gas-phase dissociative electron attachment e⁻ + Zr(OMe)3(SMe) → Zr(OMe)3 + SMe⁻ by B2GP-PLYP-D3(BJ)//ωB97X-D3(BJ) (remark: not checked against measurements) -> thermochemical reaction threshold ΔE(0 K) 1.99 eV
a-Si3N4 with 4.3 NH2/nm² and 4.3 NH/nm², reaction N-H* + HfCp(OMe)3 → N-Hf(C5H5)(OMe)2* + MeOH (HfCp(OMe)3 = (cyclopentadienyl)trimethoxohafnium) at a full inhibitor layer of acetylacetone (enol) (bound by Hacac + NH2* → C5H7O2* + NH3; 3.4 per nm²), less one molecule per cell,, at a gas pressure of 10 Pa, in a 1.16 nm² simulation cell by transition-state theory on HSE06-D3(BJ)//r²SCAN+rVV10 (remark: not checked against measurements; its edge-sharing tetrahedra may be unusually reactive; one patch of a glass that a learned potential made; the slab has a lower form; with estimated vibrations) -> Arrhenius activation energy of the surface reaction starting from the adsorbed state at 250 °C 1.80 eV, log k (base 10, k in s⁻¹) for the surface reaction from the adsorbed state at 250 °C -4.3, log k_b (base 10, backward reaction, s⁻¹) at 250 °C 8.2, lg of the reactive collision probability at the surface at 250 °C -20.8
WO + O⁺ + 2e⁻ channel in the electron ionization of gas-phase WO2 by PBE0-D3(BJ)//ωB97X-D3(BJ) (remark: not checked against measurements; a ground state's spin is unsure) -> thermochemical reaction threshold ΔE(0 K) 20.58 eV
B2 TlY, DFT-r2SCAN optimised crystal structure by r²SCAN -> average Fermi velocity 7.09 ×10⁵ m/s